{"formula": "the aqueous equilibrium [WO4]²⁻ + C6H6O3 ⇌ [WO3(C6H5O3)(OH)]²⁻", "case": "ligand, in any protonation state: maltolate", "xc": "ωB97M-V/C-PCM//B3LYP-D4 with no outer waters", "remark": "not checked against measurements, and ωB97M-V/SMD's mean absolute error on binding constants is 9.3 log units", "log10 of the equilibrium constant at 25 °C": -2.8}
{"formula": "decomposition of adsorbed CHCHC to adsorbed CHC and adsorbed CH on Si/Ti-terminated Ti5Si3(0001)", "xc": "r²SCAN+rVV10//rev-vdW-DF2", "remark": "not checked against measurements; run without spin, with rev-vdW-DF2's change with spin added; the program warned about an electronic state", "reaction energy (each species adsorbed separately) [eV]": -0.98}
{"formula": "the reaction CCNH* → CCN* + H* on Pt(111)", "xc": "optB88-vdW//rev-vdW-DF2", "remark": "not checked against measurements", "reaction energy (each species adsorbed separately) [eV]": -0.03}
{"formula": "β-Si3N4", "sg": "P63/m", "case": "Cd on Si's site, charge -2, no free-carrier scattering, 1e20 defects/cm³", "xc": "PBEsol (partly with r²SCAN force constants) + T-matrix and Boltzmann transport", "remark": "the same calculation in r2SCAN missed its lab check on dopants that give free carriers; this method makes the pure crystal's conductivity far too high", "mean phonon-defect scattering rate from the mass change alone (2 THz) [ns⁻¹]": 1.9, "mean phonon-defect scattering rate from the mass change alone (3 THz) [ns⁻¹]": 16, "mean phonon-defect scattering rate from the mass change alone (4 THz) [ns⁻¹]": 67, "mean phonon-defect scattering rate from the mass change alone (6 THz) [ns⁻¹]": 160, "mean phonon-defect scattering rate from the mass change alone (8 THz) [ns⁻¹]": 80, "mean phonon-defect scattering rate from the mass change alone (12 THz) [ns⁻¹]": 60}
{"formula": "Cl substituting for Al at the coincidence θ-CuAl2–TaN interface (Al-terminated CuAl2(001), Ta-terminated WC-type TaN(0001))", "case": "areal solute density 1/1.08 nm⁻², commensurate 3:15 surface cells, θ = 15°, ε(TaN) = 0.1%, -3.7%", "xc": "r²SCAN", "remark": "not checked against measurements; an idealized interface, with no sites tried inside the TaN; the fracture surfaces are metastable; the host has moments that may be an artifact; the conductor would break within itself first", "free-surface segregation energy from a substitutional site in bulk CuAl2 (negative if bound) (solute on the CuAl2 fracture surface) [eV]": -4.17}
{"formula": "Al(Me-amd) adsorbed on Al/Ru-terminated RuAl(110)", "case": "Me-amd: N,N'-dimethylacetamidinate", "xc": "rev-vdW-DF2", "shortest bond from adsorbate Al to surface Ru [Å]": 2.49, "shortest bond from adsorbate Al to surface Al [Å]": 2.87, "longest Al-N bond length within the adsorbate [Å]": 1.94, "longest C-N bond length within the adsorbate [Å]": 1.44, "Al-C bond length within the adsorbate [Å]": 2.36, "C-C bond length within the adsorbate [Å]": 1.50}
{"formula": "a Si dangling bond (backed by two Si and one O) with added NH2 near the interface of Al2O3 on Si(001)", "case": "0.6 Å into the Si from interface 2, the lower (001) face of Si against Al2O3", "xc": "HSE06", "remark": "one site in one model; the site was built around H, so may be tight; a lower structure may be missing; the passivant also bonds to other atoms; not checked against measurements", "binding energy (positive if bound) relative to a free NH2 radical (charge 0 before and after) [eV]": 4.35, "binding energy (positive if bound) relative to a free NH2 radical (Fermi level at the VBM of Si) [eV]": 4.05, "binding energy (positive if bound) relative to a free NH2 radical (Fermi level at mid-gap of Si) [eV]": 4.30, "binding energy (positive if bound) relative to a free NH2 radical (Fermi level at the CBM of Si) [eV]": 3.73}
{"formula": "non-crystalline In–Ga–Zn oxide with [In]:[Ga]:[Zn] = 4:2:3", "case": "O atom (bonded to 2 In and 2 Zn; 3.66 Å from the defect) at an O vacancy (charge 0; the missing O was bonded to 2 In and 2 Zn; nearest metals Zn at 1.8 Å, In at 1.9 Å, Zn at 2.1 Å, In at 2.4 Å and Ga at 3.4 Å)", "xc": "r²SCAN", "remark": "such values missed their lab check; a learned potential made the glass", "quadrupole coupling C_Q of ¹⁷O [MHz]": 1.61, "field-gradient asymmetry η": 0.30}
{"formula": "anatase (titania)", "case": "He interstitial defect (He_{i}), lowest-energy state along the hop path", "xc": "PBEsol", "remark": "not checked against measurements", "lowest principal value of the elastic dipole (positive if it expands the crystal) (charge 0) [eV]": 0.2, "middle principal value of the elastic dipole (positive if it expands the crystal) (charge 0) [eV]": 2.9, "highest principal value of the elastic dipole (positive if it expands the crystal) (charge 0) [eV]": 4.3}
{"formula": "a Si dangling bond (backed by two Si and one O) near the interface of HfO2/SiO2 on Si(001)", "case": "0.6 Å into the Si from interface 1, the upper (001) face of Si against SiO2, total charge 0, reaction: Si• + H2 → Si-H + H", "xc": "HISS", "remark": "one path at one site in one model; the same calculation in HSE06 missed its lab check", "reaction energy from separated reactants to separated products [eV]": 0.93}
{"formula": "zinc-blende GaAs", "sg": "F-43m", "case": "Ga on As's site next to interstitial Li, charge -1, atom: As with 4 Ga at 2.45 to 2.54 Å and 1 Li at 2.56 Å, 2.6 Å from the defect", "xc": "HSE06 ΔSCF on r²SCAN geometries", "remark": "such values missed their lab check; one k-point can split like atoms by about 0.3 eV", "core-level As 3d binding-energy shift (relative to the perfect crystal) [eV]": -0.24}
{"formula": "CH3NH2 adsorbed on Al-terminated NiAl(100)", "xc": "r²SCAN+rVV10//rev-vdW-DF2", "remark": "the same calculation in rev-vdW-DF2 missed its lab check on binding energies", "harmonic free energy of adsorption at 10 Pa (200 °C) [eV]": -0.33, "harmonic free energy of adsorption at 10 Pa (300 °C) [eV]": -0.09, "harmonic free energy of adsorption at 10 Pa (400 °C) [eV]": 0.16}
{"formula": "clean GaP(110) slab", "case": "etch step CF4(g) → CF3 (near the surface, with no covalent bond to it) + F (on 1 Ga) (CF4 breaking its C-F bond), A = 1.25 nm² per surface cell", "xc": "rev-vdW-DF2//r²SCAN+rVV10", "remark": "not checked against measurements; a spin crossing wasn't calculated; its electronic state is in doubt", "reverse barrier [eV]": 0.02}
{"formula": "OH-terminated α-cristobalite SiO2(101) with 4.9 single Si-OH groups per nm²", "case": "loss peak (mostly the umbrella of CH3 bonded to Si) in the infrared difference spectrum (after less before, reacting groups only, field normal to the surface, 20 cm-1 line width) of the step O-SiMe3* + SiH2(NEt2)2 → O-SiH2(NEt2)* + SiMe3(NEt2) (earlier: SiMe3(NMe2) binds at O-H and loses NMe2 as HNMe2), A_cell = 1.6 nm²", "xc": "r²SCAN+rVV10", "remark": "such values missed their lab check in r2SCAN+rVV10; the product may have lower forms", "harmonic wavenumber [cm-1]": 1274}
{"formula": "lattice diffusion of F in Rh", "xc": "r²SCAN", "remark": "this method missed its lab check", "migration barrier of the pair of substitutional F and a vacancy on Rh sites [eV]": 1.91, "migration barrier of the interstitial F [eV]": 1.04}
{"formula": "LiNbO3-type lithium metatantalate", "case": "Er on the Ta site (Er_{Ta})", "xc": "r²SCAN", "Bader charge of the Er atom (defect charge +2) [e]": 2.20, "Bader charge of the Er atom (defect charge -2) [e]": 2.20}
{"formula": "an O vacancy with added N near the interface of amorphous SiO2 on amorphous InGaZnO4 (model 2)", "case": "0.5 Å into the amorphous SiO2 from interface 2", "xc": "HSE06", "remark": "one site in one model; the passivant doesn't stay bonded at the defect", "net spin moment (charge state +5) [μB]": 0.00, "length of the N atom's shortest bond, to O (charge state +5) [Å]": 1.093, "intrinsic atomic orbital (IAO) charge of the N atom (charge state +5) [e]": 0.43}
{"formula": "the reaction SiH3CH3* → SiH2CH3* + H* on Si-terminated C54-TiSi2(111) precovered with 17.6 Ti per nm²", "case": "1.36 nm² cell", "xc": "r²SCAN+rVV10//rev-vdW-DF2", "remark": "not checked against measurements; the program warned about an electronic state; an adsorbed state may be short-lived; it may split as it lands; may include the slab's own magnetism", "reaction energy (each species adsorbed separately) [eV]": -0.80}
{"formula": "a-GaZnO (Ga:Zn = 2:1)", "case": "Ga atom (neighbours O at 1.80, 1.84, 1.85 and 1.89 Å; nearest metal Ga at 2.95 Å; 4.45 Å from the defect) at an O vacancy (charge +1; the missing O was bonded to 2 Ga and 1 Zn; nearest metals Ga at 1.6 Å, Zn at 1.8 Å, Ga at 3.1 Å, Zn at 3.3 Å and Ga at 3.5 Å)", "xc": "r²SCAN", "remark": "not checked against measurements; a learned potential made the glass; this method's Ga and In couplings were 30 to 70% too small in two measured radicals; the isotropic part lacks core polarization; this form is never the stable one in HSE06", "isotropic ⁶⁹Ga hyperfine coupling [MHz]": 87.6, "principal ⁶⁹Ga hyperfine value (smallest in size) [MHz]": 84.2, "principal ⁶⁹Ga hyperfine value (middle in size) [MHz]": 84.4, "principal ⁶⁹Ga hyperfine value (largest in size) [MHz]": 94.2}
{"formula": "diamond cubic elemental silicon", "sg": "Fd-3m", "case": "Mg interstitial defect (Mg_{i}), charge +1, spin 1/2, about Td symmetry, nucleus: Mg with 10 Si at 2.50 to 2.78 Å, part of the defect and with the most spin", "xc": "PBEsol on HSE06 geometries", "remark": "probably depends on the cell's size; sensitive to the k-mesh; the isotropic part lacks core polarization", "isotropic ²⁵Mg hyperfine coupling a [MHz]": -79.3, "axial ²⁵Mg hyperfine coupling b (A∥ = a + 2b) [MHz]": 0.00}
{"formula": "lone Co adatom on the Ga-alloyed Mo(110) surface, with Ga in 25% of top-layer sites", "xc": "r²SCAN+rVV10", "remark": "this method missed its lab check on metal adatoms; the added element's arrangement is assumed", "adsorption energy from the free atom (negative if bound) [eV]": -3.968}
{"formula": "amorphous In-Ga-Zn oxide (In:Ga:Zn = 3:1:1)", "case": "O atom (bonded to 3 In; 3.88 Å from the defect) at an O vacancy (charge 0; the missing O was bonded to 2 In and 2 Zn; nearest metals Zn at 1.5 Å, In at 1.9 Å, In at 2.3 Å, Zn at 2.3 Å and Zn at 3.5 Å)", "xc": "r²SCAN", "remark": "not checked against measurements; a learned potential made the glass; it may ionize in a larger cell; with the core hole its sign may differ", "initial-state O 1s binding-energy shift (relative to its element's mean in the defect-free film) [eV]": -0.10, "initial-state O 1s binding-energy shift (relative to the same atom without the defect) [eV]": -0.08}
{"formula": "diffusion of the O interstitial or interstitialcy along the Σ5 (210)[001] symmetric tilt grain boundary in rock-salt TiN", "xc": "RPBE", "remark": "not checked against measurements", "migration barrier (along [001]) [eV]": 0.69, "migration barrier (along [1-20]) [eV]": 2.88, "migration barrier in the easiest direction minus the bulk's [eV]": -0.19, "migration barrier in the easiest direction minus the bulk's, plus the segregation energy [eV]": -5.19}
{"formula": "clean ruthenium (0001) surface", "case": "ordered monolayer of the thiol C6HF5S (R-SH → RS* + ½ H2, R = pentafluorophenyl), molecular coverage 3.17 nm⁻², 2 per periodic cell", "xc": "BEEF-vdW on rev-vdW-DF2 geometries", "remark": "not checked against measurements; a ring has leant over, and binds through its carbons", "reaction energy per molecule (from the uncoated surface and the gas, negative if favourable) [eV]": -1.87}
{"formula": "Hf/Fe(100) (single adatom)", "xc": "RPBE", "remark": "the same calculation in r2SCAN+rVV10 missed its lab check on barriers; a lower route may have been missed", "hopping diffusion barrier in the easiest direction [eV]": 0.436}
{"formula": "originally bare (1-102) face of alpha-Al2O3 after uptake of 4.1 HF molecules per square nanometer", "case": "reaction HF(g) → HF(surface, split or whole), A = 1.22 nm² per surface cell", "xc": "rev-vdW-DF2//r²SCAN+rVV10", "remark": "not checked against measurements", "mean reaction energy (from zero up to this coverage) [eV]": -2.12, "mean reaction energy (from 1.6 per nm² up to this coverage) [eV]": -2.12}
{"formula": "orthorhombic Ni2Si (dinickel silicide)", "sg": "Pnma", "case": "Mn diffusion via vacancies, Ni sublattice, paired with V_Ni, lattice parameters b < a < c", "xc": "r²SCAN", "remark": "this method missed its lab check", "activation energy of diffusion at a fixed vacancy concentration [eV]": 1.34}
{"formula": "reaction of WO2Cl2 with Si2Cl6 to form WO2(SiCl3)Cl and SiCl4 in the gas phase", "xc": "transition-state theory with Eckart tunneling on r²SCAN-D4//ωB97X-D3(BJ)", "remark": "not checked against measurements", "log10 of the rate constant in cm³ molecule⁻¹ s⁻¹ (100 °C, high-pressure limit)": -48.9, "log10 of the rate constant in cm³ molecule⁻¹ s⁻¹ (200 °C, high-pressure limit)": -42.0, "log10 of the rate constant in cm³ molecule⁻¹ s⁻¹ (300 °C, high-pressure limit)": -37.4, "log10 of the rate constant in cm³ molecule⁻¹ s⁻¹ (400 °C, high-pressure limit)": -34.2}
{"formula": "Ag/Zr(0001) (single adatom, B step, triangular microfacet)", "xc": "PBEsol", "remark": "the same calculation in r2SCAN+rVV10 missed its lab check on barriers", "hopping barrier on the upper terrace [eV]": 0.040, "hopping barrier along the step's foot [eV]": 0.260, "barrier for descending the step by a hop, from its upper edge [eV]": 0.669, "Ehrlich-Schwoebel barrier by a hop (descent saddle less terrace saddle) [eV]": 0.707, "barrier for descending the step by exchange, from its upper edge [eV]": 0.368, "Ehrlich-Schwoebel barrier by exchange (descent saddle less terrace saddle) [eV]": 0.406}
{"formula": "HfB2", "sg": "P6/mmm", "case": "Nb migration by the vacancy mechanism, on Hf's site, paired with a vacancy of Hf", "xc": "RPBE on r²SCAN geometries", "remark": "the same calculation in r2SCAN missed its lab check; may not be converged with the cell's size", "activation energy of diffusion at a fixed vacancy concentration [eV]": 6.49}
{"formula": "wurtzite GaN", "sg": "P63mc", "case": "S on N's site next to Sc on Ga's site, charge +1, atom: Ga with 3 N at 1.91 to 1.92 Å and 1 S at 2.25 Å, 2.3 Å from the defect", "xc": "HSE06 ΔSCF on r²SCAN geometries", "remark": "such values missed their lab check, which had only other elements", "core-level Ga 2p binding-energy shift (relative to the perfect crystal) [eV]": 0.68}
{"formula": "t-Hf0.5Zr0.5O2 (112) slab in vacuum (P42/nmc, 8 cation layers)", "case": "Miller indices referred to a 3.6 × 3.6 × 5.2 Å cell, alternating Hf and Zr planes, 3 HCl adsorbed per 37 Å² cell on each surface", "xc": "one-shot HSE06 on r²SCAN+rVV10 orbitals and geometries", "remark": "not checked against measurements; it may have no barrier to the lower form; sensitive to the arrangement of H; only metastable; the k-mesh can miss a band edge", "electron affinity (from the bulk band edge, face with the higher vacuum level) [eV]": 3.70, "electron affinity (from the bulk band edge, face with the lower vacuum level) [eV]": 3.55}